tetragonal Hf$_{2}$N (space group P4$_{2}$/mnm, #136) / DFT (PBEsol) / volume: 15.1 Å3/atom
orthorhombic Ba$_{3}$OSn (space group Imma, #74) / HSE06 hybrid DFT / density: 5.56 g cm⁻³ / ΔE vs. competing phases: -53 meV per atom
AgAsCu2S4 (space group No. 31) / r2SCAN, averaged at 300 K, over all directions / direction-averaged hole mass: 1.12 m_0
cubic Pd$_{5}$Se$_{8}$ (space group F-43m, #216), (111) slab / r2SCAN meta-GGA / surface energy per unit area: 0.44 J m⁻²